Computed values

Ti2CrCoRh2Al2 (P-4m2) | r2SCAN+SOC | magnetic anisotropy constant -0.32 MJ/m³ | magnetic anisotropy energy -0.11 meV per magnetic atom | spin magnetisation 0.11 T
SrBiBSe4 (C2/m) | r2SCAN+SOC | valence spin splitting 0.00 meV | valence spin splitting coefficient α 0.00 eV Å | conduction spin splitting 0.00 meV | conduction spin splitting coefficient α 0.00 eV Å
K2PbNpS4 (P2/m) | r2SCAN+rVV10 | electrons per atom (filled shells, Np 5f) 3.9 | band centre from the valence band top (filled shells, Np 5f) -0.96 eV | electrons per atom (filled shells, S 3p) 4.8 | band centre from the valence band top (filled shells, S 3p) -2.13 eV
AlVO4 (aluminium orthovanadate) (P-1) | DFT-r2SCAN | bulk modulus 122 GPa
Rb2FeCrF6 (I4/mmm) | r2SCAN+U | field gradient Vzz (Cr) -4.04 ×10²¹ V/m² | field gradient's asymmetry (Cr) 0.00 | quadrupole coupling size (Cr) 14.6 MHz | highest NQR line (Cr) 7.32 MHz
RhPt2Zn8 (Immm) | DFT-r2SCAN | interband ε2 (3 eV) 12 | interband ε2 (5 eV) 8.3
Mg2Au6Al (P42/mnm) | DFT-r2SCAN | formation energy -0.4 eV/atom
La3RuTl (P63/m) | DFT-r2SCAN | width of hyperbolic range 0.00 eV | mean interband ε2 from 800 to 2500 nm 48